Calculated properties

CdZn3O4 (Pmn21), (010) surface, ending in CdZnO over O / r²SCAN / occupied surface-state energy referenced to the valence band top 0.20 eV / direction-averaged surface stress (tensile positive) -0.9 N/m
LiBiF₆(011̄2) slab (R3̄), top layer half a layer of F, then 2 F and LiBi / r²SCAN / occupied surface-state energy referenced to the valence band top 0.25 eV / direction-averaged surface stress (tensile positive) 0.2 N/m
LiMg₂RuH₇(101̄0) slab (P6₃/mmc), top layer Mg₂H₃, then 4 H / r²SCAN / occupied surface-state energy referenced to the valence band top 0.13 eV / energy of the lowest unoccupied surface state below the CBM 0.12 eV / direction-averaged surface stress (tensile positive) 0.7 N/m
Y₆IrO₁₂(112̄0) slab (R3̄), top layer Y, then O / r²SCAN / occupied surface-state energy referenced to the valence band top 0.26 eV / direction-averaged surface stress (tensile positive) 0.9 N/m
RbGd₂CuSe₄(001) slab (Cmcm), top layer half a layer of RbCuSe, then Se / r2SCAN+rVV10 / occupied surface-state energy referenced to the valence band top 0.34 eV / direction-averaged surface stress (tensile positive) 0.2 N/m
SrZnAsF (P4/nmm), (101) surface, ending in As over ZnF / r²SCAN / occupied surface-state energy referenced to the valence band top 0.13 eV / direction-averaged surface stress (tensile positive) 0.6 N/m
GdScO₃(112̄0) slab (P6₃/mmc), top layer GdScO₃, then GdScO₃ / r²SCAN / occupied surface-state energy referenced to the valence band top 0.17 eV / direction-averaged surface stress (tensile positive) 0.7 N/m
SrNi₂(AsO₄)₂(011̄5) slab (R3̄), top layer O, then 2 O / r2SCAN+U / occupied surface-state energy referenced to the valence band top 0.37 eV / energy of the lowest unoccupied surface state below the CBM 0.90 eV / direction-averaged surface stress (tensile positive) -0.1 N/m
In₂Cr₃F₈(121) slab (P1̄), top layer 4 F, then InCr / r2SCAN+U+rVV10 / occupied surface-state energy referenced to the valence band top 0.11 eV / direction-averaged surface stress (tensile positive) 0.1 N/m
MgB₇(110) slab (Imma), top layer half a layer of Mg, then 2 B / r²SCAN / occupied surface-state energy referenced to the valence band top 0.51 eV / energy of the lowest unoccupied surface state below the CBM 1.04 eV / direction-averaged surface stress (tensile positive) 1.1 N/m
TiVO4 (P21/c), (010) surface, ending in 2 O over TiV / r2SCAN+U / occupied surface-state energy referenced to the valence band top 0.40 eV / direction-averaged surface stress (tensile positive) 0.8 N/m
Rb2CrO4 (Pnma), (100) surface, ending in Rb over O / r²SCAN / occupied surface-state energy referenced to the valence band top 0.14 eV / direction-averaged surface stress (tensile positive) 0.1 N/m
ordered Hf₀.₂₅Zr₀.₇₅O₂(102) slab (P1̄), top layer 4 O, then 2 O / r²SCAN / occupied surface-state energy referenced to the valence band top 0.20 eV / direction-averaged surface stress (tensile positive) 0.2 N/m
rutile-type MnF₂(100) slab, top layer F, then Mn / r2SCAN+U / occupied surface-state energy referenced to the valence band top 0.47 eV / direction-averaged surface stress (tensile positive) 0.4 N/m
PbGe(PO₄)₂(111) slab (C2/c), top layer 2 O, then Pb / r²SCAN / occupied surface-state energy referenced to the valence band top 1.06 eV / energy of the lowest unoccupied surface state below the CBM 0.19 eV / direction-averaged surface stress (tensile positive) 0.4 N/m
scheelite LaNbO₄(112) slab, top layer O, then 2 O / r²SCAN / occupied surface-state energy referenced to the valence band top 0.34 eV / direction-averaged surface stress (tensile positive) 0.8 N/m